First-principles data

B2GP-PLYP-D3(BJ)//ωB97X-D3(BJ) predicts that the gas-phase dissociation CrBr4 → CrBr3 + Br (remark: not checked against measurements; spin-contaminated) has a BDE(0 K) of 2.34 eV.
B2GP-PLYP-D3(BJ)//ωB97X-D3(BJ) predicts that the gas-phase dissociation Zn(OH)(acac) → Zn(OH) + acac (acac: acetylacetonato) (remark: not checked against measurements) has a BDE(0 K) of 4.21 eV.
CCSD(T)//ωB97X-D3(BJ) predicts that the InH2 + NH3 dissociation channel of the isolated InH2(NH3) molecule (remark: not checked against measurements) has a BDE(0 K) of 0.59 eV.
PBE0-D3(BJ)//ωB97X-D3(BJ) predicts that the gas-phase dissociation triaz → CH3CHNNNCH(CH3)2 + CH3 (parent molecule: the neutral radical of the 1,3-diisopropyltriazenido ligand) (remark: not checked against measurements) has a BDE(0 K) of 1.39 eV.
CCSD(T)//ωB97X-D3(BJ) gives Cu(N2)(g) dissociating to Cu(g) and N2(g) (remark: not checked against measurements) a BDE(0 K) of 0.01 eV.
r2SCAN-D4//ωB97X-D3(BJ) predicts that the Mo(CO)4 + PF3 dissociation channel of the isolated Mo(CO)4(PF3) molecule (remark: not checked against measurements) has a BDE(0 K) of 1.52 eV.
PBE0-D3(BJ)//ωB97X-D3(BJ) gives the gas-phase dissociation Sc(SiMe3)Cl2 → ScCl2 + SiMe3 (remark: not checked against measurements) a BDE(0 K) of 2.30 eV.
PBE0-D3(BJ)//ωB97X-D3(BJ) predicts that the gas-phase dissociation TaCl4(dmae) → TaCl4 + dmae (dmae: 2-dimethylaminoethoxo) (remark: not checked against measurements) has a BDE(0 K) of 4.69 eV.